DFT results

At the r2SCAN+rVV10 level, anatase TiO2 with 1 Ti replaced by C in a supercell of 16 formula units (P1, zero stress) (remark: not checked against measurements) shows a shortest lattice constant of 3.769 Å, a middle lattice constant of 3.796 Å, a longest lattice constant of 9.492 Å, a volume per formula unit of 33.95 Å³ and a largest displacement from an ideal site of 1.14 Å.

According to r2SCAN+rVV10, anatase TiO2 co-doped with 1 In on Ti and 1 Cl on O sites per 16 formula units (lowest-energy configuration found, zero stress, space group Pm) (remark: not checked against measurements) has a shortest lattice constant of 3.767 Å, a middle lattice constant of 3.863 Å, a longest lattice constant of 9.639 Å, a volume per formula unit of 35.06 Å³ and a largest displacement from an ideal site of 0.80 Å.

According to r2SCAN+rVV10, the anatase polymorph of TiO2 doped substitutionally with 1 Nd (for Ti) and interstitially with 1 H per 16 formula units (lowest-energy configuration found, zero stress, space group Pm) (remark: not checked against measurements) has a shortest lattice constant of 3.780 Å, a middle lattice constant of 3.793 Å, a longest lattice constant of 9.933 Å, a volume per formula unit of 35.60 Å³ and a largest displacement from an ideal site of 0.68 Å.

According to r2SCAN+rVV10, α-PbO2-type TiO2 with 2 W for Ti and 1 Ti vacancy in 16 formula units (lowest arrangement found, stress-free, space group C2) (remark: not checked against measurements; the α-PbO2-type cell's phonons weren't tested) has a shortest lattice constant of 4.538 Å, a middle lattice constant of 4.927 Å, a longest lattice constant of 5.518 Å, a volume per formula unit of 30.84 Å³ and a largest displacement from an ideal site of 0.29 Å.